Computed values

## diamond-cubic Ge [Fd-3m], B on Ge's site next to a vacancy of Ge, at the measured lattice, charge 0, spin 1/2, about Cs symmetry, nucleus: Ge with 3 Ge at 2.47 to 2.54 Å, 3.61 Å from the atom with the most spin, mean of 2 alike
DD-PBE0 on HSE06 geometries results
remark: sensitive to the k-mesh; rough, as it's sensitive to the k-mesh; the isotropic part lacks core polarization
isotropic ⁷³Ge hyperfine coupling a: -29.0 MHz
axial ⁷³Ge hyperfine coupling b (A∥ = a + 2b): -1.01 MHz

## AlN (wurtzite), Er content 33.3% of cation sites, zero external stress, random alloy modelled by one Al32Er16N48 SQS
r2SCAN+rVV10 results
remark: this method missed its lab check
optical permittivity perpendicular to c: 5.13
optical permittivity along c: 5.25

## Ge (Fd-3m) with As on 3.12% of the Ge sites (1.4×10²¹ cm⁻³), periodic array of neutral dopants, at the undoped r2SCAN lattice, no spin-orbit coupling, conduction band edge taken at L
TASK on r2SCAN geometries results
remark: the same calculation in HSE06 missed its lab check; the band edge that is followed isn't the host's outermost in this method
calculated change in the band gap on doping (between the host-like band edges): -0.035 eV

## gas-phase reaction AsMe3 + HF → AsMe2F + CH4
PBE0-D3(BJ) results
remark: not checked against measurements; the barrier from the reactants' complex may be much higher
activation enthalpy at 298 K (one step, from separated reactants): 189.3 kJ/mol
activation entropy at 298 K and 1 bar (one step, from separated reactants): -131 J/(mol K)

## amorphous InGaZnO_x (In/Ga/Zn molar ratio 2/2/1), In atom (neighbours O at 2.02, 2.06, 2.15, 2.22 and 2.53 Å; nearest metal Ga at 2.98 Å; 3.55 Å from the defect) at interstitial H (charge +1; as a hydroxyl; nearest metals Ga at 2.3 Å, Ga at 2.5 Å, Zn at 2.6 Å, In at 2.7 Å and Zn at 3.2 Å)
HSE06 on r2SCAN geometries results
remark: such values missed their lab check, which had only other elements; a learned potential made the glass; the sign means little, as η is near 1
quadrupole coupling C_Q of ¹¹⁵In: -396 MHz
field-gradient asymmetry η: 0.90

## gas-phase reaction AlH2(OMe) → AlH2 + OMe
ωB97M(2)//PBE0-D3(BJ) results
remark: not checked against measurements
bond dissociation enthalpy at 298 K: 484.8 kJ/mol

## amorphous InGaZnO4 (cooled at 270 K/ps), O atom (bonded to 1 In and 2 Ga; 2.99 Å from the defect) at an O vacancy (charge 0; the missing O was bonded to 1 In, 2 Ga and 1 Zn; nearest metals In at 1.2 Å, Ga at 1.7 Å, Ga at 2.3 Å, Zn at 2.6 Å and In at 3.6 Å)
LAK on r2SCAN geometries results
remark: such values missed their lab check; a learned potential made the glass
quadrupole coupling C_Q of ¹⁷O: 4.53 MHz

## 5-coordinate surface site on α-AlF3(01-12), reaction Al* + F* + Ga(NMe2)3(g) → Al(NMe2)* + GaF(NMe2)2(g) at a top Al atom (originally bonded to 5 F), 1.92 nm² surface cell
ωB97M-V//r2SCAN+rVV10 results
remark: not checked against measurements; a state may be metastable
reaction energy of the ligand's uptake: 0.43 eV

## SiClN(CH3)2(ads) → SiN(CH3)2(ads) + Cl(ads) on C54-TiSi2(131) (Si/Ti termination, a < b < c)
harmonic transition-state theory on optB88-vdW//rev-vdW-DF2 results
remark: the same calculation in rev-vdW-DF2 missed its lab check on barriers; no saddle, as the path falls straight to the products; a reactant or product has no intact minimum
log10 of the backward rate constant in s⁻¹ (300 °C, per site at unit coverages): 7.4

## gaseous RuI
PBE0-D3(BJ) results
remark: spin-orbit coupling is treated only roughly
dipole moment: 4.75 D
HOMO energy: -5.99 eV
calculated HOMO-LUMO gap: 3.11 eV
zero-point energy: 1.3 kJ/mol
standard entropy at 298 K: 269 J/(mol K)
harmonic wavenumber of the strongest infrared band: 214 cm-1

## oxygen vacancy in amorphous Ga–Zn–O (Ga:Zn = 2:1), structure 5, 168 atoms per cell
HSE06 + transition-state theory with r2SCAN prefactors results
remark: a learned potential made the glass; not checked against measurements; a lower path may be missing
log10 of the defect's diffusivity in cm²/s (at 100 °C, Fermi level at the conduction band minimum, with trapping at charge 0): -28.0
log10 of the defect's diffusivity in cm²/s (at 200 °C, Fermi level at the conduction band minimum, with trapping at charge 0): -22.5
log10 of the defect's diffusivity in cm²/s (at 300 °C, Fermi level at the conduction band minimum, with trapping at charge 0): -18.8
log10 of the defect's diffusivity in cm²/s (at 400 °C, Fermi level at the conduction band minimum, with trapping at charge 0): -16.3

## CCN* → C2* + N* on Ni/Si-terminated NiSi(111)
r2SCAN+rVV10//rev-vdW-DF2 results
remark: the same calculation in rev-vdW-DF2 missed its lab check
activation barrier from the adsorbed reactant: 1.76 eV

## α-quartz SiO2 [P3221], scandium incorporated on the silicon sublattice (Sc_Si), charge +1, spin 1, about C1 symmetry, nucleus: O with 1 Si at 1.60 Å and 1 Sc at 1.90 Å, 2.75 Å from the atom with the most spin
r2SCAN on HSE06 geometries results
remark: a lower, rearranged state exists; in a test radical the isotropic part was over 25% off the all-electron value
isotropic ¹⁷O hyperfine coupling a: -13.2 MHz
axial ¹⁷O hyperfine coupling b (A∥ = a + 2b): -4.01 MHz

## 4H-SiC, chlorine–vacancy complex (Cl_C–V_Si), 4H polytype, charge +1, spin 1, on the hexagonal site of Si and the quasi-cubic site of C, about Cs symmetry, nucleus: Si with 4 C at 1.82 to 1.91 Å, 4.52 Å from the atom with the most spin
DD-PBE0 on HSE06 geometries results
net spin on the atom (in its Voronoi cell): 0.016 electrons

## amorphous InGaZnO_x (In/Ga/Zn molar ratio 1/1/4), Zn atom (bonded to 5 O; to 4 O without the defect; 3.49 Å from the defect) at an O vacancy holding two H (charge 0; as two H on metals; the missing O was bonded to 4 Zn; nearest metals Zn at 1.9 Å, Zn at 2.0 Å, Zn at 2.1 Å, Zn at 2.1 Å and Zn at 3.7 Å)
HSE06 on r2SCAN geometries results
remark: such values missed their lab check; a learned potential made the glass; includes a lasting rearrangement of the glass
quadrupole coupling C_Q of ⁶⁷Zn: 16.5 MHz

## indium gallium oxide (amorphous, 1 In per 1 Ga), In atom (bonded to 5 O; to 6 O without the defect; 2.40 Å from the defect) at an O vacancy holding one H (charge +1; as H on metal; the missing O was bonded to 3 In and 1 Ga; nearest metals Ga at 1.8 Å, In at 2.3 Å, In at 2.4 Å, Ga at 3.2 Å and In at 3.3 Å)
LAK on r2SCAN geometries results
remark: such values missed their lab check, which had only other elements; a learned potential made the glass
quadrupole coupling C_Q of ¹¹⁵In: -131 MHz

## c-BP, zirconium incorporated on the boron sublattice (Zr_B)
r2SCAN with HSE06 band edges results
remark: less sure for a partly filled d or f shell; this method missed its lab check
transition level above valence band (+1/0): 1.72 eV
transition level below conduction band (+1/0): 0.24 eV

## Mg impurity at the bcc Mo Σ5 (310)[001] symmetric tilt GB, occupying Mo lattice sites, 6.37 solutes per nm²
LAK + Landauer transport results
remark: the same calculation in r2SCAN missed its lab check on pure metals' clean boundaries; the solute changed the boundary's structure; may not be converged
specific resistance added to the clean boundary's: 0.949 fΩ m²
specific resistance: 1.65 fΩ m²
mean electron reflection probability: 66.2 %
Landauer conductance per area: 0.4006 ×10¹⁵ S/m²

## F⁻ + GeF2⁺ ion-pair channel of gas-phase GeF3 under electron impact
B2GP-PLYP-D3(BJ)//ωB97X-D3(BJ) results
remark: not checked against measurements
thermochemical threshold energy at 0 K: 11.01 eV

## isolated neutral Mo–Ta atom pair, zero of energy at infinitely separated atoms, lowest electronic state obtained
scalar-relativistic CCSD(T) results
remark: not checked against measurements; lacks spin-orbit coupling, which matters here; less sure, as one determinant describes the pair poorly
interaction energy (1.4 Å apart): 22.59 eV
interaction energy (1.5 Å apart): 10.71 eV
interaction energy (1.6 Å apart): 3.753 eV
interaction energy (2 Å apart): -3.440 eV

## zincblende GaAs, tantalum interstitial defect (Ta_i)
DD-RSH-CAM results
distance from the Ta atom to its nearest neighbour, Ga (charge +2): 2.67 Å
distance from the Ta atom to its nearest neighbour, Ga (charge +1): 2.54 Å
distance from the Ta atom to its nearest neighbour, Ga (charge 0): 2.53 Å

## monoclinic HfO2, carbon interstitial defect (C_i), net spin moment: 0 μB for charge +4, 1 μB for charge +3, metastable defect configuration for charge +3
HISS results
remark: one charge is never the lowest (negative U); the host also self-traps holes; such values missed their lab check
vertical emission energy if radiative (hole capture at charge +3): 3.85 eV
vertical photoionization energy (hole release from charge +4): 6.30 eV

## dissociation of gaseous CoO into Co and O atoms
CCSD(T)//ωB97X-D3(BJ) results
remark: not checked against measurements; some of this molecule's thresholds have a large triples correction
bond dissociation energy at 0 K: 4.49 eV

## (10-10) 180° domain wall decorated with an aluminum vacancy in wurtzite AlN, zigzag-type IDB*, defect charge state -3, defect coverage of one per 93 Å² of wall
HSE06 on r2SCAN+rVV10 geometries results
remark: not checked against measurements; uncorrected for its images' field, which can attract the wall
binding energy to the wall (positive if they attract): 0.637 eV
size of its energy difference between the two domains: 0.000 eV